DFT results

crystal & system & functional & remark & O–Si bond length [angstrom] & O–Ga(ads) bond length [angstrom] & acceptor···H separation in the H bond accepted from O–H [angstrom] \\
\hline
SiO$_2$(101) (α-cristobalite, single SiOH: 4.9 nm⁻²) & surface O atom (bonded to Si, and to Ga of the adsorbate; accepting an H bond from O; 0.3 Å below the adsorbate-free surface's top heavy atom) beside the adsorbed product of the step O-GaMe2* + O3 → O-GaMe(CH2-OOOH)* (earlier: GaMe3 binds at O-H and loses Me as CH4), areal coverage of 0.61 per square nanometer & r2SCAN+rVV10 & the product may have lower forms & 1.60 & 1.87 & 1.63 \\